First-principles data

r2SCAN ΔSCF on r2SCAN+rVV10 geometries gives a C atom (in C2H6Al; bonded to 3 H and Al; one of 2 alike) of the adsorbed product of the step O-H* + AlMe3 → O-AlMe2* + CH4 on α-quartz SiO2(10-10) with 7.6 vicinal silanols per nm² (coverage 0.76 per nm²) (remark: its lab check passed, but had no case like this; the product may have lower forms) a C 1s core ionization energy (relative to the vacuum level of the surface with no adsorbate, calibrated using one experimental peak) of 288.57 eV.

RPBE ΔSCF on r2SCAN+rVV10 geometries predicts that a C atom (bonded to 2 H, C and Al, and to W of the surface; C-C 1.53 Å, C-Al 1.99 Å, C-surface W 2.77 Å; one of 2 alike) of intact adsorbed AlEt3 on clean W(110) surface (coverage 0.88 per nm²) (remark: its lab check passed, but had no case like this; at best metastable, as a reacted form is lower) has a C 1s BE (vs. E_F, one-point calibration to experiment) of 283.60 eV.

PBEsol ΔSCF on r2SCAN+rVV10 geometries predicts that a C atom (bonded to 3 H and C; 4.3 Å above the adsorbate-free surface's top heavy atom; one of 2 alike) of intact adsorbed SiH3(NiPr2) on bare (0001) face of beta-Si₃N₄ (coverage 0.67 per nm²) (remark: its lab check passed, but had no case like this; the surface is metastable, as it has a lower form; at best metastable, as a reacted form is lower) has a C 1s core ionization energy (relative to the vacuum level of the surface with no adsorbate, calibrated using one experimental peak) of 291.19 eV.

RPBE ΔSCF on r2SCAN+rVV10 geometries gives a C atom (in C12H9Co2O6; bonded to O and Co, and to Ru of the surface) of reacted dicobalt hexacarbonyl tert-butylacetylene (split into C12H9Co2O6 (on O and Ru) and H (on Ru)) on Ru(0001) with one hcp-bound O atom per four top-layer Ru atoms (2×2 periodicity) (coverage 0.57 per nm²) (remark: its lab check passed, but had no case like this; other products may be lower) a C 1s BE (vs. E_F, one-point calibration to experiment) of 285.48 eV.

r2SCAN ΔSCF on r2SCAN+rVV10 geometries gives a C atom (bonded to 3 H and Si; C-Si 1.85 Å) of intact adsorbed SiMe2(NMe2)2 on bare (010) face of beta-Ga₂O₃ (coverage 0.73 per nm²) (remark: its lab check passed, but had no case like this; the surface is metastable, as it has a lower form; at best metastable, as a reacted form is lower) a C 1s core ionization energy (relative to the vacuum level of the surface with no adsorbate, calibrated using one experimental peak) of 290.48 eV.

r2SCAN ΔSCF on r2SCAN+rVV10 geometries predicts that a C atom (bonded to 3 H and C; one of 3 alike) of intact adsorbed dicobalt hexacarbonyl tert-butylacetylene on p(2×2) asymmetric-dimer reconstruction of clean Ge(100) (coverage 0.78 per nm²) (remark: its lab check passed, but had no case like this; partly dissociated, with a bond stretched by over 18%) has a C 1s core ionization energy (relative to the vacuum level of the surface with no adsorbate, calibrated using one experimental peak) of 288.84 eV.

r2SCAN ΔSCF on r2SCAN+rVV10 geometries gives a C atom (bonded to 3 H and N; C-N 1.45 Å; one of 9 alike) of intact adsorbed Ta(NMe2)5 on fluorinated monoclinic HfO₂(-111) surface (18.3 F/nm²) (coverage 0.76 per nm²) (remark: its lab check passed, but had no case like this; the surface is metastable, as it has a lower form; a bond of the surface opens) a C 1s core ionization energy (relative to the vacuum level of the surface with no adsorbate, calibrated using one experimental peak) of 293.56 eV.

PBEsol ΔSCF on r2SCAN+rVV10 geometries predicts that a C atom (in C4H12N2Sn; bonded to 3 H and N; C-N 1.44 Å; one of 2 alike) of reacted Sn(NMe2)4 (split into C4H12N2Sn (on Al and N), C2H6N (on Al and N) and C2H6N (on Al)) on clean AlN(10-10) (coverage 0.59 per nm²) (remark: its lab check passed, but had no case like this; other products may be lower) has a C 1s core ionization energy (relative to the vacuum level of the surface with no adsorbate, calibrated using one experimental peak) of 289.69 eV.

r2SCAN ΔSCF on r2SCAN+rVV10 geometries gives a C atom (in C3H9Si; bonded to 3 H and Si; one of 3 alike) of reacted SiHMe3 (split into C3H9Si (on O) and OH (with O from the slab, with no bond to the surface)) on clean Cu₂O(111) (coverage 0.81 per nm²) (remark: its lab check passed, but had no case like this; another termination may be more stable; the surface is metastable, as it has a lower form; includes a rearrangement of the slab; other products may be lower) a C 1s core ionization energy (relative to the vacuum level of the surface with no adsorbate, calibrated using one experimental peak) of 289.46 eV.

PBEsol ΔSCF on r2SCAN+rVV10 geometries predicts that a C atom (bonded to H and 2 C, and to 3 Mo of the surface; one of 2 alike) of intact adsorbed NiCp2 on clean Mo(110) surface (coverage 0.89 per nm²) (remark: its lab check passed, but had no case like this; partly dissociated, with a bond stretched by over 18%; at best metastable, as a reacted form is lower) has a C 1s BE (vs. E_F, one-point calibration to experiment) of 284.61 eV.

r2SCAN ΔSCF on r2SCAN+rVV10 geometries predicts that a C atom (in a molecule with no bond to the surface; bonded to 3 H and N; one of 6 alike) of intact adsorbed ZrCp(NMe2)3 on hydroxyl-terminated α-Al₂O₃(0001) at a bridging OH coverage of 15.3 nm⁻² (coverage 0.73 per nm²) (remark: its lab check passed, but had no case like this) has a C 1s core ionization energy (relative to the vacuum level of the surface with no adsorbate, calibrated using one experimental peak) of 289.59 eV.

PBEsol ΔSCF on r2SCAN+rVV10 geometries gives a C atom (bonded to 3 C) of intact adsorbed Ru(EtCp)2 on bare NiSi(010), in the setting Pnma, whose b is the shortest axis (coverage 0.44 per nm²) (remark: its lab check passed, but had no case like this; the thin slab distorts; the surface is metastable, as it has a lower form; partly dissociated, with a bond stretched by over 18%) a C 1s BE (vs. E_F, one-point calibration to experiment) of 284.15 eV.